- Si(100)-(2×1), with one H on each dimer atom, band of the bend of SiH bonded to three Si (4 modes per cell) at the reacting site after the step Si-H* + Hf(NEtMe)4 → Si-Hf(NEtMe)3* + HNEtMe, 1.2 nm² cell: rev-vdW-DF2 (remark: the product may have lower forms) mean harmonic wavenumber weighted by IR intensity 594 1/cm